We ran optB88-vdW//rev-vdW-DF2 on the reaction AlH(CH3)2* → AlH(CH3)* + CH3* on Al/Sc-terminated Al3Sc(111) precovered with 8.6 Cl per nm² (1.16 nm² cell) (remark: this method puts whole depositions too far uphill; an adsorbed state may be short-lived) and found that its reaction energy with each species adsorbed separately is -0.01 eV.
When the reaction O-H* + O-SiF3* → (O)2SiF2* + HF (later ligand exchange; following O-H* + SiF4 → O-SiF3* + HF; the grafted Si is bonded to one O of the surface) on amorphous SiO2 surface bearing 4.1 OH groups per nm² (cell cross-section 1.45 nm² parallel to the surface) is calculated with ωB97M-V//r²SCAN+rVV10 with a CCSD(T) cluster correction (remark: not checked against measurements; one patch of a glass that a learned potential made), the ΔE to the non-interacting products (reaction energy) is 0.72 eV, the ΔE_rxn (adsorbed products, before desorption) is 0.38 eV and the energy of desorption of the gaseous product is 0.34 eV.
When the reaction Al(CH3CH(CH2)CH3)2Cl* → Al(CH3CH(CH2)CH3)2* + Cl* on Al/Cu-terminated θ-CuAl2(101) is calculated with r²SCAN+rVV10//rev-vdW-DF2 (remark: this method puts whole depositions too far uphill), the reaction energy with each species adsorbed separately is -0.02 eV.
We ran RPBE//rev-vdW-DF2 on cyclo[CCHCH(O)CHCH]* + * → cyclo[CCCHCH(O)CH]* + H* over Rh(100) (remark: not checked against measurements) and found that its reaction energy with each species adsorbed separately is 0.18 eV.
When the reaction SiH3CH3* → SiH2CH3* + H* on Si-terminated C54-TiSi2(111) precovered with 1.7 C6H6 per nm² (1.82 nm² cell) is calculated with optB88-vdW//rev-vdW-DF2 (remark: not checked against measurements; an adsorbed state may be short-lived), the reaction energy with each species adsorbed separately is -0.34 eV.
We ran RPBE//rev-vdW-DF2 on the bond scission of adsorbed CCHCHCHCHC that gives CCHCHCHCC* and H* on iridium (100) (remark: not checked against measurements) and found that its reaction energy with each species adsorbed separately is -0.28 eV.
When the reaction S-S + CH3OH → S-OCH3 + H-S of one molecule with one S-S bond in amorphous GeS2 network (d(S–S) = 2.06 Å, site selected for a low-lying TS, attacked S (1 S + 1 Ge), leaving S (1 S + 1 Ge, at 93° to the bond)) is calculated with PBE0-D3(BJ) on r²SCAN+rVV10 geometries (remark: the same calculation in r2SCAN+rVV10 missed its lab check on reaction energies; a learned potential made the glass), the ΔrE relative to the infinitely separated molecule and glass, negative if exoergic is 0.78 eV.
We ran rev-vdW-DF2 on dissociation of adsorbed COOH into adsorbed CO and OH on Al/Cu-terminated η2-CuAl(001) (axis setting b < c < a) (remark: not checked against measurements) and found that its reaction energy with each species adsorbed separately is -0.19 eV.
When the etch step *RuO3 + *Cl → RuO3Cl(g) (the Ru is an adatom, and takes Cl from the terrace) on Ru(10-10) at a terrace loading of 1.1 Cl/nm² (simulation cell with a 0.92 nm² cross-section parallel to the surface) is calculated with rev-vdW-DF2//r²SCAN+rVV10 (remark: not checked against measurements; its electronic state is in doubt; r2SCAN+rVV10's magnetism here may be an artefact; the open-shell product is less sure), the ΔEr for forming the separated products is 7.82 eV and the ΔE_des of the gaseous product is 7.67 eV.
When the reaction Si-O + H2S → Si-SH + H-O of one molecule with one Si-O bond in amorphous Si2N2O network (one site selected for a low-lying transition state and product, d(Si–O) = 1.63 Å, ∠Si–O–Si = 120°, attacked Si with 3 O and 1 N neighbors, leaving O with 2 Si) is calculated with r²SCAN on r²SCAN+rVV10 geometries (remark: the same calculation in r2SCAN+rVV10 missed its lab check on reaction energies; a learned potential made the glass; the attacked bond doesn't fully break), the ΔrE relative to the infinitely separated molecule and glass, negative if exoergic is 0.40 eV.
We ran optB88-vdW//rev-vdW-DF2 on SiH3SiH2(ads) → SiH3(ads) + SiH2(ads) on Mo5Si3(110) with Si termination (remark: not checked against measurements) and found that its reaction energy with each species adsorbed separately is -0.79 eV.
When the reaction La-O + CH3OH → La-OCH3 + H-O of one molecule with one La-O bond in amorphous La2O3 network (for one 2.36 Å bond chosen for a low-energy transition state, attacked La bonded to 6 O, leaving O bonded to 4 La at 98°, 102° and 103° to that bond) is calculated with PBE0-D3(BJ) on r²SCAN+rVV10 geometries (remark: the same calculation in r2SCAN+rVV10 missed its lab check on reaction energies; a learned potential made the glass; other bonds change too; the search is unsure in glasses with a metal; the molecule falls apart with no barrier; the attacked bond doesn't fully break), the ΔrE relative to the infinitely separated molecule and glass, negative if exoergic is -1.05 eV.
When the reaction CHOH* → HCO* + H* on Al-terminated D023-ZrAl3(110) is calculated with r²SCAN+rVV10//rev-vdW-DF2 (remark: not checked against measurements), the reaction energy with each species adsorbed separately is -0.77 eV.
When the reaction Cl* + H* → HCl(g) (recombinative desorption) at the two atoms of the upper terrace's last dimer (Si-Cl and Ge-H) on otherwise H-terminated Si(001)-(2×1) with rebonded SB steps (cell cross-section 4.73 nm² parallel to the surface) is calculated with r²SCAN+rVV10 (remark: not checked against measurements), the ΔE to the non-interacting products (reaction energy) is 2.64 eV, the ΔE_rxn (adsorbed products, before desorption) is 2.37 eV and the energy of desorption of the gaseous product is 0.27 eV.
We ran rev-vdW-DF2//r²SCAN+rVV10 on the ligand transfer F* + SiCl4 → Cl* + SiFCl3, which hands Cl to a top Mg atom (originally bonded to 5 F) on MgF2(110) (simulation cell with a 1.58 nm² cross-section parallel to the surface) (remark: not checked against measurements; the ligand ends on another atom) and found that its net reaction energy including product desorption, relative to the separated reactants is -0.06 eV and its ΔE_des of the gaseous product is 0.07 eV.
When the Langmuir–Hinshelwood step MoBr4* + Si* → MoBr3* + SiBr* on Si-terminated hexagonal MoSi2(10-11) is calculated with optB88-vdW//rev-vdW-DF2 (remark: this method puts whole depositions too far uphill; the surface itself rearranges), the reaction energy with each species adsorbed separately is -0.36 eV.
When the reaction Ti-O + HBr → Ti-Br + H-O of one molecule with one Ti-O bond in amorphous TiO2 (at one 1.92 Å bond picked for a low transition state, with the attacked Ti bonded to 5 O, and the leaving O to 3 Ti at angles of 101° and 131° to the bond) is calculated with r²SCAN+rVV10 (remark: this method missed its lab check on reaction energies; a learned potential made the glass; other bonds change too; the search is unsure in glasses with a metal; the molecule falls apart with no barrier; the attacked bond doesn't fully break), the ΔrE relative to the infinitely separated molecule and glass, negative if exoergic is 0.07 eV.
We ran r²SCAN on r²SCAN+rVV10 geometries on the reaction Si-H + NH3 → Si-NH2 + H2 of one molecule with one Si-H bond in hydrogenated amorphous silicon, with 10% H (modelled as H12Si108) (at one 1.5 Å bond picked for a low transition state, with the attacked Si bonded to H at 1.50, Si at 2.35, Si at 2.36 and Si at 2.38 Å, and the leaving H to 1 Si) (remark: the same calculation in r2SCAN+rVV10 missed its lab check on reaction energies; a learned potential made the glass; some cells of the glass have a lower form) and found that its energy change on reaction (starting from the free gas and the empty glass, by-product lost to the gas phase, negative if energetically favoured) is -0.26 eV.
We ran r²SCAN+rVV10 on the reaction TiCl2* → TiCl* + Cl* (further dissociation; following TiCl4 → TiCl3* + Cl* and then TiCl3* → TiCl2* + Cl*; the grafted Ti is bonded to four W of the surface) on clean (110) surface of W (cell cross-section 1.13 nm² parallel to the surface) (remark: not checked against measurements) and found that its reaction energy is 0.63 eV and its E_rxn to the product, at the best site located is 0.47 eV.
We ran optB88-vdW//rev-vdW-DF2 on splitting of CHNH2* into NH2* + CH* on the mixed aluminum/ruthenium-terminated RuAl(110) surface (remark: not checked against measurements) and found that its reaction energy with each species adsorbed separately is -0.63 eV.
We ran rev-vdW-DF2//r²SCAN+rVV10 on the etch step ClF3(g) → Cl (on 2 Mo) + 3 F (each on 1 Mo) (ClF3 breaking its Cl-F bond) on bare β-Mo2N(001) (1.44 nm² cell) (remark: not checked against measurements; its electronic state is in doubt; r2SCAN+rVV10's magnetism here may be an artefact; the surface is metastable, as it has a lower form) and found that its reaction energy ΔEr from the isolated reactants to the product is -12.14 eV.
When SiClI* → SiCl* + I* on Si/Ti-terminated Ti5Si3(0001) is calculated with r²SCAN+rVV10//rev-vdW-DF2 (remark: not checked against measurements; run without spin, with rev-vdW-DF2's change with spin added; the program warned about an electronic state), the reaction energy with each species adsorbed separately is -0.90 eV.
We ran HSE06-D3(BJ)//r²SCAN+rVV10 on the reaction PH2* → PH* + H* (decomposition of an adsorbed fragment; the group's H moves to a surface Ge atom that is two bonds from its site, and its P atom bonds to a surface Ge atom that is two bonds from its site) at the two atoms of one dimer (Ge-PH2 and Ge-H) on otherwise clean Ge(001)-2×1 at ε∥ = +1.5% (cell cross-section 2.64 nm² parallel to the surface) (remark: not checked against measurements) and found that its E_rxn to the product, at the best site located is 0.01 eV.
We ran r²SCAN+rVV10//rev-vdW-DF2 on the reaction Zr(CH3)2Cp2* + H* → Zr(CH3)2(Cp)* + CpH* on Si-terminated ZrSi2(021) (axes c < a < b) (remark: this method puts whole depositions too far uphill) and found that its reaction energy with each species adsorbed separately is -0.30 eV.
We ran rev-vdW-DF2 on r²SCAN+rVV10 geometries on the reaction Ga-O + HF → Ga-F + H-O of one molecule with one Ga-O bond in amorphous Ga2O3 network (lowest of all such bonds tested) (remark: the same calculation in r2SCAN+rVV10 missed its lab check on reaction energies; a learned potential made the glass; the search is unsure in glasses with a metal; the attacked bond doesn't fully break) and found that its ΔrE relative to the infinitely separated molecule and glass, negative if exoergic is -1.54 eV.
When the reaction O-AlMe(OiPr)* + OH → O-Al(OH)(OiPr)* + Me (ligand's substitution by a radical; following O-H* + AlMe2(OiPr) → O-AlMe(OiPr)* + CH4; the grafted Al is bonded to one O and one OH of the surface) on hydroxylated α-Al2O3(0001), with 15.3 bridging OH per nm² (1.37 nm² cell) is calculated with rev-vdW-DF2//r²SCAN+rVV10 (remark: not checked against measurements), the overall reaction energy, from separated reactants to separated products is -2.08 eV, the energy of reaction from isolated reactants to adsorbed products, before any product desorbs is -2.35 eV and the energy of desorption of the gaseous product is 0.27 eV.
We ran rev-vdW-DF2//r²SCAN+rVV10 on the etch step (*Si)SiCl3 + Br(g) → *Si• + SiBrCl3(g) (Br• breaking the last Si-Si back bond; once the site has reacted with 2 Cl2) on Si(100)-(2×1) slab fully Cl-capped at the dimers, one Cl per dimer atom (simulation cell with a 1.18 nm² cross-section parallel to the surface) (remark: not checked against measurements; includes the strain of a crowded layer; its electronic state is in doubt; without the halogen atom's spin-orbit coupling) and found that its energy of reaction from the isolated reactants to the adsorbed products, without desorption is -3.94 eV.
We ran RPBE//rev-vdW-DF2 on the reaction SiH2Cl2* → SiH2Cl* + Cl* on Si-terminated MnP-type RhSi(011) (axes b < a < c) precovered with 8.8 Cl per nm² (1.58 nm² cell) (remark: not checked against measurements; the layer rearranges into a higher form than its reference, and a lower one may exist; an adsorbed state may be short-lived) and found that its reaction energy with each species adsorbed separately is 1.66 eV.
We ran rev-vdW-DF2//r²SCAN+rVV10 on the reaction SiH3* → SiH2* + H* (decomposition of an adsorbed fragment; the group's H moves to a surface Ga atom that is three or more bonds from its site, and its Si atom bonds to a surface N atom that is two bonds from its site) at two bonded surface atoms (Ga-H and N-SiH3) on otherwise clean GaN(10-10) (1.32 nm² cell) (remark: not checked against measurements) and found that its reaction energy is 0.61 eV and its E_rxn to the product, at the best site located is -0.51 eV.
When the etch step *InCl2 + Cl2(g) → *InCl2-Cl + Cl (on 1 As and 1 In), where Cl is shared with In (Cl2 splitting its Cl-Cl bond; once the site has reacted with 2 Cl2) on bare In0.5Ga0.5As(110) (1.46 nm² cell) is calculated with RPBE//r²SCAN+rVV10 (remark: not checked against measurements; a surface atom is also pulled from its site; the alloy is an ordered stand-in; the reacting atom has left the lattice), the reaction energy ΔEr from the isolated reactants to the product is -1.47 eV.
We ran rev-vdW-DF2 on SiFCH3* → CH3* + SiF* on Pt(111) (remark: not checked against measurements) and found that its reaction energy with each species adsorbed separately is -0.24 eV.
When SiH3Cl* → SiH2Cl* + H* on Ni/Si-terminated NiSi(111) with 1.9 acac per nm² (1.54 nm² cell, acac: acetylacetonate) is calculated with RPBE//rev-vdW-DF2 (remark: not checked against measurements), the reaction energy with each species adsorbed separately is -0.79 eV.